Compound & Case & Method & Remark & Intrinsic-atomic-orbital (IAO) charge of Si (ground state) [e] \\
\hline
(001) silicon with a nitrided SiO2 dielectric & Si atom (bonded to 4 O at 1.60 to 1.65 Å; 5.8 Å into the amorphous SiO2 from the interface) in a stack & HSE06 & one small model of the interface & 1.84 \\
Si2N2O on (001) silicon & Si atom (bonded to 1 O at 1.68 Å and 3 Si at 2.33 to 2.53 Å; 1.1 Å into the Si from the interface) in a stack & HSE06 & one small model of the interface & 0.59 \\